Simulation summary

Calculations on an O atom (bonded to 2 Ga at 1.81 to 1.82 Å with an angle of 110°; 3.7 Å from the defect's centre; 4.4 Å into the amorphous InGaZnO4 from the interface) at a Ga vacancy with added 2 H (charge -1; 4.0 Å into the amorphous InGaZnO4 from the interface) in a stack of a-HfO<sub>2</sub>/a-InGaZnO<sub>4</sub> stack with PBEsol ΔSCF on HSE06 geometries (remark: atoms' shifts narrowly missed their lab check; one small model of the interface; includes a wider rearrangement of the stack; the passivant doesn't stay bonded at the defect) yield a core-level O 1s binding-energy shift (relative to the same atom without the defect) of -0.70 eV, an initial-state part of the O 1s shift (relative to the same atom without the defect) of -0.58 eV and a final-state (screening) part of the O 1s shift (relative to the same atom without the defect) of -0.12 eV.